Simulation summary

Compound, Case, Method, E_surf [J/m^2]
(110) chalcopyrite CuAlTe2 surface, 6.5 Å thick layer, SevenNet-0 (machine-learned potential), 0.2